Simulation summary

Calculations on gaseous Ni(SiH3)(dmap) (dmap: 1-dimethylamino-2-propoxide) with PW6B95-D3(BJ)//ωB97X-D3(BJ) (remark: the singlet is spin-contaminated, so the true gap may be twice this) yield an energy of the singlet state with respect to the triplet state of 30.0 kJ mol⁻¹. Calculations on gaseous Re(CH3)Cl4 with PBE0-D3(BJ)//ωB97X-D3(BJ) (remark: the singlet is spin-contaminated, so the true gap may be twice this; strong spin-orbit coupling is left out) yield an energy of the singlet state with respect to the triplet state of 31.0 kJ mol⁻¹. With PBE0-D3(BJ)//ωB97X-D3(BJ), we obtain for gaseous Re(SiCl3)Cl4 (remark: the singlet is spin-contaminated, so the true gap may be twice this; strong spin-orbit coupling is left out) an energy of the singlet state with respect to the triplet state of 29.0 kJ mol⁻¹. With PBE0-D3(BJ)//ωB97X-D3(BJ), we obtain for gaseous Rh(C2H5)Cl3I (remark: a species has a lower, rearranged form) an energy of the singlet state with respect to the triplet state of 25.0 kJ mol⁻¹. Calculations on gaseous Ru(NH2NH)Cl3 with PW6B95-D3(BJ)//ωB97X-D3(BJ) yield an energy of the singlet state with respect to the triplet state of 8.5 kJ mol⁻¹ and an energy of the quintet relative to the triplet of 43.6 kJ/mol. Calculations on gaseous Pt(OH)2F4 with r²SCAN-D4//ωB97X-D3(BJ) (remark: the singlet is spin-contaminated, so the true gap may be twice this; strong spin-orbit coupling is left out) yield an energy of the singlet state with respect to the triplet state of 10.4 kJ mol⁻¹.